Ni8PtFeMn2 (Cm) by HSE12s -> calculated band gap 0.0 eV
NbTi, (110)-oriented film, about 10 Å thick, with tantalum in place of the outermost niobium by HSE12s -> calculated band gap 0.0 eV
HfS (I41md), (110) surface, 11.9 Å film by HSE06 -> calculated band gap 0.2 eV
Zn3CdMgTe5 (010) (Cm), d_slab = 8.8 Å by HSE06 -> calculated band gap 2.7 eV
BiSr2F2, (101)-oriented film, film thickness ~8 Å, plane indexed on the ordered lattice by r²SCAN -> calculated band gap 0.0 eV
SnAu2BaSe2S2 (C2) by evGW0@r²SCAN -> calculated band gap 2.2 eV
MgZrNi2Bi2 (I-42d), (110) surface, 8.7 Å film by HSE06 -> calculated band gap 0.3 eV
Sc3AsTe (P2_1/m) by HSE06 -> calculated band gap 0.0 eV
Ga3PdIr2 (P4/mmm) by HSE06 -> calculated band gap 0.0 eV
CrMo, (110)-oriented film, about 10 Å thick, with tungsten in place of the outermost chromium by HSE06 -> calculated band gap 0.0 eV
Al10Pt4NbTa (Cmmm) by HSE06 -> calculated band gap 0.0 eV
Li3Ba3SbBi2 (P-62m) by BEEF-vdW -> calculated band gap 0.7 eV
Sc2Te3 (001) (Fddd), d_slab = 6.1 Å by HISS -> calculated band gap 1.7 eV
Cs3H2F (Immm) by r²SCAN+D3(BJ)-ATM -> calculated band gap 3.1 eV
Al3Ir2La (Cmcm) by HSE12 -> calculated band gap 0.0 eV
WRaF6 (11-20) (R-3m), d_slab = 3.8 Å by r²SCAN+SOC (remark: doubtful: the gap is so narrow that the bands may be crossed or inverted) -> calculated band gap 0.1 eV
NiMoB2, (001)-oriented film, ~13 Å thick, indexed on the ordered crystal's axes, outermost Ni replaced by Co by HSE12 -> calculated band gap 0.0 eV
YTaO4 (I41md) by HSEsol -> calculated band gap 4.8 eV; vs experiment: YTaO4 (phase not stated): optical gap = 5.1 eV (undoped, absorption and luminescence spectra)
TlBaAs (11-20) (P3m1), d_slab = 11.5 Å by r²SCAN -> calculated band gap 0.7 eV
SnIn2Au3 (010) (P2_1/m), d_slab = 3.8 Å by HSE06 -> calculated band gap 0.0 eV
SnAg4SiS2Te4 (Cm) by PBEsol -> calculated band gap 0.0 eV
Cu4Au5Ge (101) (P4/mmm), d_slab = 12.2 Å by HSE06 -> calculated band gap 0.0 eV
PbClBr (001) (Pnma), d_slab = 13.7 Å by GW (G0W0 from PBEsol) -> calculated band gap 4.3 eV
TiPt3, (100) film, about 8 Å thick by v2-sregTM -> calculated band gap 0.0 eV